Computed values

| compound | system | method | energy relative to the unstrained cell [meV/atom] | uniaxial stress, positive in tension [GPa] |
|---|---|---|---|---|
| MnP-type PtSi | [001] axis strained by +1.6%, remaining dimensions unchanged | PET-OMAD-S (machine-learned potential) | 3.403 | 4.476 |